Relaxed structures from a DFT study of Si on Ge's site at the Lomer edge dislocation in Ge (Fd-3m)

They can include metastable forms and reference structures, such as a clean host or a free molecule. Learned potentials proposed many of the starting structures, and made any amorphous part.

The defect in the dipole's cell (Ge559Si), relaxed in r2SCAN:
560
Lattice="19.962 -20.1924 -2.0262 19.9653 20.1924 1.9898 0 0 16.0607" pbc="T T T"
Ge 20.036 -18.035 -0.018
Ge 22.144 -16.592 -0.021
Ge 18.158 -16.549 -0.018
Ge 20.486 -12.272 -0.019
Ge 24.498 -12.271 -0.024
Ge 16.583 -12.212 -0.014
Ge 12.656 -12.087 -0.012
Ge 10.644 -10.763 -0.01
Ge 14.659 -10.764 -0.013
Ge 18.556 -10.794 -0.016
Ge 22.496 -10.821 -0.022
Ge 26.567 -10.847 -0.026
Ge 8.647 -6.772 -0.008
Ge 12.641 -6.771 -0.012
Ge 16.517 -6.608 -0.014
Ge 20.392 -6.492 -0.02
Ge 24.425 -6.452 -0.024
Ge 28.557 -6.306 -0.027
Ge 32.66 -6.306 -0.03
Ge 10.643 -5.474 -0.01
Ge 6.783 -5.264 -0.008
Ge 14.505 -5.264 -0.012
Ge 18.353 -5.057 -0.017
Ge 22.333 -5.034 -0.021
Ge 26.398 -4.956 -0.025
Ge 34.818 -4.956 -0.032
Ge 30.608 -4.773 -0.029
Ge 9.398 -1.31 -0.009
Ge 11.891 -1.311 -0.01
Ge 5.635 -0.822 -0.004
Ge 15.653 -0.821 -0.016
Ge 1.604 -0.746 -0.002
Ge 19.687 -0.746 -0.018
Ge 23.729 -0.693 -0.021
Ge 37.494 -0.693 -0.036
Ge 27.837 -0.552 -0.024
Ge 33.387 -0.543 -0.027
Ge 19.682 -19.444 1.99
Ge 22.331 -15.158 1.987
Ge 18.351 -15.133 1.99
Ge 20.39 -13.699 1.988
Ge 24.422 -13.738 1.983
Ge 16.509 -13.588 1.99
Ge 10.644 -9.427 1.998
Ge 14.66 -9.424 1.994
Ge 18.556 -9.399 1.992
Ge 22.497 -9.369 1.985
Ge 26.569 -9.343 1.982
Ge 30.608 -9.334 1.979
Ge 8.631 -8.103 2
Ge 12.656 -8.102 1.996
Ge 16.585 -7.979 1.993
Ge 20.485 -7.92 1.989
Ge 24.498 -7.919 1.983
Ge 28.581 -7.825 1.98
Ge 10.644 -4.173 1.998
Ge 6.87 -3.903 2
Ge 14.42 -3.903 1.996
Ge 18.171 -3.64 1.99
Ge 22.154 -3.6 1.986
Ge 26.269 -3.493 1.982
Ge 34.952 -3.494 1.976
Ge 30.612 -3.237 1.979
Ge 8.872 -2.598 1.998
Ge 12.417 -2.599 1.997
Ge 5.192 -2.219 2.003
Ge 16.097 -2.218 1.992
Ge 20.048 -2.154 1.99
Ge 24.07 -2.111 1.986
Ge 37.149 -2.11 1.972
Ge 28.241 -1.97 1.982
Ge 32.982 -1.968 1.975
Ge 8.272 1.972 2.001
Ge 13.016 1.971 1.994
Ge 4.1 2.113 2.005
Ge 17.187 2.113 1.99
Ge 21.21 2.156 1.987
Ge 25.162 2.22 1.985
Ge 36.047 2.224 1.974
Ge 28.837 2.605 1.979
Si 32.357 2.614 1.982
Ge 10.643 3.24 1.998
Ge 6.299 3.496 2.001
Ge 14.986 3.496 1.994
Ge 19.102 3.602 1.99
Ge 23.086 3.642 1.987
Ge 26.835 3.911 1.981
Ge 34.337 3.88 1.977
Ge 30.626 4.164 1.98
Ge 8.619 7.828 1.999
Ge 12.671 7.828 1.996
Ge 16.754 7.921 1.993
Ge 20.767 7.922 1.988
Ge 24.668 7.982 1.983
Ge 28.597 8.105 1.982
Ge 10.645 9.336 1.998
Ge 14.684 9.345 1.995
Ge 18.755 9.371 1.991
Ge 22.695 9.401 1.985
Ge 26.593 9.427 1.983
Ge 24.737 13.584 1.984
Ge 16.83 13.741 1.993
Ge 20.861 13.701 1.989
Ge 22.9 15.135 1.987
Ge 18.92 15.159 1.99
Ge 20.046 -18.036 3.997
Ge 18.168 -16.55 3.997
Ge 22.15 -16.591 3.994
Ge 20.486 -12.272 3.996
Ge 24.498 -12.271 3.991
Ge 16.58 -12.216 3.998
Ge 12.657 -12.087 4.003
Ge 10.644 -10.763 4.005
Ge 14.66 -10.764 4.002
Ge 18.554 -10.796 3.998
Ge 22.496 -10.821 3.993
Ge 26.567 -10.847 3.989
Ge 8.647 -6.772 4.007
Ge 12.641 -6.771 4.004
Ge 16.517 -6.608 4.001
Ge 20.392 -6.492 3.995
Ge 24.426 -6.452 3.991
Ge 28.557 -6.306 3.988
Ge 32.66 -6.306 3.985
Ge 10.643 -5.474 4.005
Ge 6.783 -5.264 4.007
Ge 14.506 -5.265 4.003
Ge 18.353 -5.057 3.998
Ge 22.333 -5.034 3.994
Ge 26.398 -4.956 3.99
Ge 34.818 -4.955 3.983
Ge 30.608 -4.773 3.986
Ge 9.398 -1.31 4.006
Ge 11.891 -1.31 4.005
Ge 5.635 -0.822 4.011
Ge 15.653 -0.821 3.999
Ge 1.604 -0.746 4.013
Ge 19.687 -0.746 3.997
Ge 23.73 -0.693 3.994
Ge 37.494 -0.692 3.979
Ge 27.838 -0.551 3.989
Ge 33.387 -0.542 3.977
Ge 7.864 0.555 4.009
Ge 13.424 0.556 4.002
Ge 3.759 0.694 4.013
Ge 17.529 0.696 3.998
Ge 21.571 0.748 3.994
Ge 25.607 0.823 3.992
Ge 35.619 0.824 3.981
Ge 29.37 1.318 3.982
Ge 31.866 1.338 3.953
Ge 10.645 4.776 4.005
Ge 6.434 4.958 4.009
Ge 14.856 4.958 4.002
Ge 18.921 5.036 3.997
Ge 22.901 5.059 3.994
Ge 26.747 5.268 3.99
Ge 34.463 5.257 3.976
Ge 30.611 5.475 3.984
Ge 8.592 6.309 4.006
Ge 12.696 6.309 4.004
Ge 16.828 6.454 4
Ge 20.861 6.494 3.996
Ge 24.735 6.612 3.991
Ge 28.613 6.772 3.987
Ge 32.606 6.774 3.985
Ge 14.685 10.85 4.002
Ge 18.756 10.824 3.999
Ge 22.696 10.795 3.993
Ge 26.593 10.766 3.991
Ge 24.669 12.213 3.992
Ge 16.754 12.274 4.001
Ge 20.766 12.274 3.996
Ge 12.671 12.367 4.004
Ge 19.102 16.593 3.998
Ge 23.084 16.552 3.995
Ge 21.207 18.038 3.995
Ge 19.683 -19.444 6.005
Ge 22.332 -15.157 6.002
Ge 18.353 -15.133 6.005
Ge 20.391 -13.699 6.003
Ge 24.423 -13.738 5.999
Ge 16.515 -13.582 6.009
Ge 10.644 -9.427 6.013
Ge 14.66 -9.425 6.009
Ge 18.556 -9.401 6.006
Ge 22.497 -9.369 6
Ge 26.569 -9.343 5.997
Ge 30.608 -9.334 5.994
Ge 8.631 -8.103 6.015
Ge 12.656 -8.102 6.011
Ge 16.585 -7.979 6.008
Ge 20.485 -7.921 6.003
Ge 24.498 -7.919 5.998
Ge 28.581 -7.825 5.995
Ge 10.644 -4.173 6.013
Ge 6.87 -3.903 6.015
Ge 14.42 -3.903 6.011
Ge 18.171 -3.64 6.005
Ge 22.153 -3.6 6.001
Ge 26.269 -3.493 5.997
Ge 34.947 -3.487 5.988
Ge 30.609 -3.235 5.993
Ge 8.872 -2.598 6.013
Ge 12.417 -2.6 6.013
Ge 5.192 -2.219 6.018
Ge 16.097 -2.218 6.007
Ge 20.047 -2.154 6.005
Ge 24.069 -2.111 6.002
Ge 37.148 -2.109 5.987
Ge 28.24 -1.968 5.997
Ge 32.975 -1.959 5.986
Ge 8.274 1.971 6.016
Ge 13.016 1.971 6.009
Ge 4.104 2.112 6.02
Ge 17.186 2.113 6.005
Ge 21.208 2.156 6.002
Ge 25.159 2.22 6
Ge 36.06 2.222 5.989
Ge 28.84 2.602 5.992
Ge 32.382 2.6 5.985
Ge 10.643 3.24 6.013
Ge 6.302 3.496 6.016
Ge 14.986 3.496 6.01
Ge 19.101 3.602 6.005
Ge 23.084 3.642 6.002
Ge 26.836 3.905 5.996
Ge 34.382 3.907 5.991
Ge 30.611 4.177 5.994
Ge 8.619 7.828 6.014
Ge 12.671 7.828 6.011
Ge 16.754 7.921 6.008
Ge 20.767 7.922 6.003
Ge 24.668 7.982 5.999
Ge 28.599 8.102 5.996
Ge 10.645 9.336 6.013
Ge 14.684 9.345 6.01
Ge 18.755 9.371 6.006
Ge 22.696 9.401 6
Ge 26.594 9.425 5.998
Ge 24.737 13.584 5.999
Ge 16.829 13.741 6.009
Ge 20.861 13.701 6.004
Ge 22.9 15.135 6.002
Ge 18.92 15.159 6.005
Ge 20.046 -18.036 8.012
Ge 22.151 -16.591 8.009
Ge 18.169 -16.55 8.013
Ge 20.486 -12.271 8.011
Ge 24.499 -12.271 8.006
Ge 16.584 -12.211 8.017
Ge 12.657 -12.087 8.018
Ge 10.644 -10.763 8.021
Ge 14.66 -10.764 8.017
Ge 18.557 -10.793 8.015
Ge 22.496 -10.821 8.008
Ge 26.567 -10.847 8.005
Ge 8.647 -6.773 8.022
Ge 12.641 -6.772 8.019
Ge 16.517 -6.609 8.016
Ge 20.391 -6.494 8.011
Ge 24.425 -6.451 8.006
Ge 28.557 -6.305 8.003
Ge 32.66 -6.305 8
Ge 10.643 -5.474 8.021
Ge 6.783 -5.265 8.023
Ge 14.506 -5.265 8.018
Ge 18.353 -5.057 8.013
Ge 22.332 -5.035 8.009
Ge 26.398 -4.955 8.005
Ge 34.816 -4.952 7.996
Ge 30.608 -4.772 8.001
Ge 9.398 -1.31 8.021
Ge 11.891 -1.311 8.02
Ge 5.636 -0.822 8.026
Ge 15.652 -0.821 8.014
Ge 1.604 -0.746 8.028
Ge 19.686 -0.746 8.012
Ge 23.726 -0.694 8.009
Ge 37.492 -0.691 7.994
Ge 27.831 -0.553 8.005
Ge 33.389 -0.551 7.999
Ge 7.864 0.556 8.024
Ge 13.424 0.556 8.017
Ge 3.76 0.695 8.028
Ge 17.528 0.695 8.013
Ge 21.569 0.748 8.009
Ge 25.602 0.823 8.008
Ge 35.617 0.825 7.996
Ge 29.363 1.314 8.001
Ge 31.855 1.314 7.998
Ge 10.645 4.776 8.021
Ge 6.434 4.959 8.024
Ge 14.856 4.958 8.017
Ge 18.921 5.036 8.012
Ge 22.901 5.059 8.009
Ge 26.749 5.266 8.004
Ge 34.47 5.266 8
Ge 30.611 5.476 8.003
Ge 8.592 6.309 8.022
Ge 12.696 6.309 8.019
Ge 16.828 6.454 8.016
Ge 20.861 6.494 8.012
Ge 24.737 6.61 8.006
Ge 28.613 6.773 8.004
Ge 32.607 6.775 8.001
Ge 18.756 10.824 8.014
Ge 22.696 10.795 8.008
Ge 26.594 10.766 8.006
Ge 14.685 10.85 8.018
Ge 24.669 12.212 8.006
Ge 16.754 12.274 8.016
Ge 20.766 12.274 8.011
Ge 12.671 12.367 8.019
Ge 19.101 16.594 8.013
Ge 23.084 16.552 8.01
Ge 21.206 18.038 8.01
Ge 19.683 -19.444 10.02
Ge 22.332 -15.157 10.017
Ge 18.353 -15.133 10.021
Ge 20.391 -13.699 10.018
Ge 24.423 -13.738 10.014
Ge 16.515 -13.582 10.025
Ge 10.644 -9.427 10.028
Ge 14.66 -9.424 10.025
Ge 18.556 -9.401 10.024
Ge 22.497 -9.369 10.016
Ge 26.569 -9.342 10.012
Ge 30.608 -9.333 10.009
Ge 8.631 -8.103 10.03
Ge 12.656 -8.102 10.026
Ge 16.585 -7.979 10.024
Ge 20.484 -7.921 10.02
Ge 24.498 -7.919 10.014
Ge 28.581 -7.825 10.01
Ge 10.644 -4.173 10.028
Ge 6.87 -3.903 10.03
Ge 14.42 -3.903 10.026
Ge 18.171 -3.64 10.02
Ge 22.153 -3.6 10.017
Ge 26.268 -3.493 10.012
Ge 34.95 -3.492 10.006
Ge 30.609 -3.237 10.009
Ge 8.872 -2.598 10.028
Ge 12.417 -2.6 10.028
Ge 5.192 -2.219 10.034
Ge 16.096 -2.218 10.022
Ge 20.047 -2.154 10.02
Ge 24.068 -2.111 10.017
Ge 37.148 -2.109 10.002
Ge 28.238 -1.968 10.013
Ge 32.978 -1.968 10.006
Ge 8.274 1.971 10.031
Ge 13.015 1.971 10.024
Ge 4.104 2.112 10.036
Ge 17.186 2.113 10.02
Ge 21.207 2.156 10.017
Ge 25.158 2.22 10.015
Ge 36.061 2.222 10.005
Ge 28.838 2.602 10.01
Ge 32.381 2.6 10.011
Ge 10.643 3.24 10.028
Ge 6.302 3.496 10.031
Ge 14.986 3.496 10.025
Ge 19.101 3.602 10.02
Ge 23.084 3.642 10.017
Ge 26.835 3.905 10.012
Ge 34.382 3.906 10.008
Ge 30.61 4.175 10.01
Ge 8.619 7.828 10.029
Ge 12.671 7.828 10.027
Ge 16.754 7.922 10.023
Ge 20.767 7.922 10.019
Ge 24.669 7.981 10.014
Ge 28.598 8.104 10.012
Ge 10.645 9.336 10.028
Ge 14.684 9.346 10.025
Ge 18.755 9.372 10.022
Ge 22.696 9.4 10.015
Ge 26.593 9.426 10.014
Ge 24.738 13.583 10.014
Ge 16.828 13.744 10.022
Ge 20.861 13.701 10.019
Ge 22.9 15.134 10.017
Ge 18.92 15.16 10.02
Ge 20.045 -18.036 12.027
Ge 18.168 -16.551 12.028
Ge 22.15 -16.591 12.024
Ge 20.485 -12.272 12.027
Ge 24.498 -12.271 12.022
Ge 16.58 -12.216 12.036
Ge 12.657 -12.086 12.033
Ge 10.644 -10.763 12.036
Ge 14.66 -10.764 12.032
Ge 18.553 -10.797 12.032
Ge 22.495 -10.821 12.023
Ge 26.567 -10.847 12.02
Ge 8.647 -6.772 12.038
Ge 12.641 -6.771 12.034
Ge 16.517 -6.608 12.032
Ge 20.392 -6.492 12.026
Ge 24.425 -6.451 12.022
Ge 28.557 -6.305 12.018
Ge 32.66 -6.305 12.016
Ge 10.643 -5.474 12.036
Ge 6.783 -5.264 12.038
Ge 14.505 -5.265 12.033
Ge 18.353 -5.057 12.028
Ge 22.333 -5.034 12.025
Ge 26.398 -4.956 12.02
Ge 34.816 -4.952 12.015
Ge 30.608 -4.772 12.017
Ge 9.398 -1.31 12.036
Ge 11.891 -1.311 12.035
Ge 5.636 -0.822 12.041
Ge 15.652 -0.821 12.03
Ge 1.604 -0.746 12.043
Ge 19.685 -0.746 12.027
Ge 23.726 -0.694 12.024
Ge 37.492 -0.691 12.01
Ge 27.831 -0.553 12.021
Ge 33.389 -0.551 12.014
Ge 7.864 0.555 12.039
Ge 13.424 0.556 12.032
Ge 3.76 0.694 12.043
Ge 17.528 0.696 12.028
Ge 21.569 0.748 12.025
Ge 25.602 0.823 12.023
Ge 35.617 0.825 12.013
Ge 29.363 1.314 12.019
Ge 31.855 1.314 12.023
Ge 10.645 4.776 12.036
Ge 6.434 4.959 12.039
Ge 14.856 4.958 12.032
Ge 18.921 5.036 12.028
Ge 22.901 5.059 12.024
Ge 26.749 5.266 12.02
Ge 34.47 5.267 12.015
Ge 30.611 5.476 12.018
Ge 8.592 6.309 12.037
Ge 12.696 6.309 12.034
Ge 16.828 6.454 12.031
Ge 20.861 6.494 12.027
Ge 24.737 6.61 12.021
Ge 28.613 6.773 12.02
Ge 32.607 6.775 12.016
Ge 18.755 10.825 12.029
Ge 22.696 10.795 12.023
Ge 26.594 10.765 12.022
Ge 14.685 10.851 12.033
Ge 24.669 12.212 12.022
Ge 16.752 12.277 12.031
Ge 20.766 12.274 12.026
Ge 12.671 12.368 12.034
Ge 19.101 16.594 12.028
Ge 23.084 16.552 12.025
Ge 21.206 18.038 12.025
Ge 19.682 -19.444 14.035
Ge 22.33 -15.158 14.033
Ge 18.351 -15.133 14.036
Ge 20.39 -13.699 14.034
Ge 24.421 -13.738 14.029
Ge 16.509 -13.589 14.044
Ge 10.644 -9.427 14.043
Ge 14.66 -9.424 14.04
Ge 18.556 -9.399 14.037
Ge 22.497 -9.369 14.031
Ge 26.569 -9.343 14.027
Ge 30.608 -9.334 14.024
Ge 8.631 -8.103 14.045
Ge 12.656 -8.102 14.041
Ge 16.585 -7.979 14.039
Ge 20.485 -7.92 14.034
Ge 24.498 -7.919 14.029
Ge 28.581 -7.825 14.026
Ge 10.644 -4.173 14.043
Ge 6.87 -3.903 14.045
Ge 14.42 -3.903 14.041
Ge 18.171 -3.64 14.035
Ge 22.153 -3.6 14.032
Ge 26.268 -3.493 14.028
Ge 34.947 -3.488 14.024
Ge 30.609 -3.236 14.025
Ge 8.872 -2.598 14.044
Ge 12.416 -2.599 14.043
Ge 5.192 -2.219 14.049
Ge 16.097 -2.218 14.038
Ge 20.047 -2.154 14.035
Ge 24.069 -2.111 14.032
Ge 37.148 -2.11 14.017
Ge 28.24 -1.969 14.029
Ge 32.976 -1.961 14.025
Ge 8.274 1.971 14.046
Ge 13.016 1.971 14.04
Ge 17.186 2.113 14.036
Ge 21.208 2.156 14.032
Ge 25.159 2.219 14.03
Ge 36.059 2.222 14.021
Ge 28.84 2.602 14.028
Ge 32.382 2.6 14.035
Ge 10.643 3.24 14.043
Ge 6.302 3.496 14.046
Ge 14.986 3.496 14.04
Ge 19.101 3.602 14.036
Ge 23.084 3.642 14.033
Ge 26.836 3.904 14.028
Ge 34.382 3.907 14.024
Ge 30.611 4.176 14.026
Ge 8.619 7.828 14.045
Ge 12.671 7.828 14.042
Ge 16.754 7.921 14.038
Ge 20.767 7.922 14.033
Ge 24.668 7.982 14.028
Ge 28.6 8.101 14.029
Ge 10.645 9.336 14.043
Ge 14.684 9.346 14.04
Ge 18.755 9.372 14.036
Ge 22.696 9.401 14.03
Ge 26.595 9.425 14.03
Ge 24.737 13.584 14.029
Ge 16.828 13.743 14.04
Ge 20.861 13.701 14.034
Ge 22.899 15.135 14.032
Ge 18.92 15.16 14.035
Ge 4.104 2.112 14.051
Ge 13.424 0.556 16.047
Ge 17.529 0.695 16.043
Ge 21.571 0.748 16.04
Ge 25.606 0.823 16.038
Ge 35.619 0.823 16.028
Ge 29.371 1.315 16.037
Ge 14.856 4.958 16.047
Ge 18.921 5.036 16.043
Ge 22.901 5.059 16.04
Ge 26.746 5.268 16.034
Ge 34.462 5.257 16.038
Ge 30.613 5.474 16.035
Ge 12.696 6.309 16.049
Ge 16.828 6.454 16.046
Ge 20.861 6.494 16.042
Ge 24.735 6.612 16.036
Ge 28.614 6.771 16.038
Ge 32.606 6.776 16.03
Ge 18.756 10.824 16.044
Ge 22.696 10.795 16.038
Ge 26.593 10.766 16.036
Ge 14.685 10.85 16.048
Ge 24.669 12.213 16.037
Ge 16.754 12.274 16.046
Ge 20.766 12.274 16.041
Ge 12.671 12.367 16.049
Ge 19.101 16.593 16.043
Ge 23.084 16.552 16.04
Ge 21.206 18.038 16.041
Ge 7.864 0.555 16.054
Ge 3.76 0.694 16.058
Ge 31.867 1.339 16.068
Ge 10.644 4.776 16.051
Ge 6.433 4.958 16.054
Ge 8.592 6.309 16.052
